GeC₂O₆ (space group C222); DFT-PBEsol (remark: doubtful); reciprocal of the direction-averaged inverse hole effective mass 2.215 m_0